Calculated properties

Compound, Symmetry, Case, Theory, Remark, Isotropic ¹⁷⁷Hf hyperfine coupling a [MHz], Axial ¹⁷⁷Hf hyperfine coupling b (A∥ = a + 2b) [MHz]
HfO2, "Pca2_1, no. 29", "C incorporated on the O sublattice (C_O), charge +1, spin 1/2, on the O site with 4 Hf at a mean 2.18 Å, about C1 symmetry, nucleus: Hf with 6 O at 2.02 to 2.35 Å and 1 C at 2.51 Å, 2.51 Å from the atom with the most spin", PBEsol on HSE06 geometries, the electron may be partly the host's own; the isotropic part lacks core polarization, 25.5, 6.71